Simulation summary

Within DFT (r2SCAN), cubic Mo₃Si [Pm-3n] (Cr₃Si-type phase, under pure shear stress on (001) along [110]) is found to have a frequency of the softest non-translational phonon mode in a small supercell under 24.5% shear strain (negative values denote imaginary modes) of 2.38 THz.
Within r2SCAN+rVV10//rev-vdW-DF2, the reaction Al(Me-amd)I* → AlI* + Me-amd* on Al-terminated NiAl(100) (Me-amd: N,N'-dimethylacetamidinate) (remark: the same calculation in rev-vdW-DF2 missed its lab check) is found to have an activation energy (Ea) relative to the adsorbed reactant state of 0.73 eV.